Simulation summary

| compound | space group | functional | remark | ΔEf [eV atom⁻¹] |
|---|---|---|---|---|
| MnZnTe2 | P-3m1 | DFT-PBE | doubtful: it includes the strain energy of another functional's geometry | -0.09 |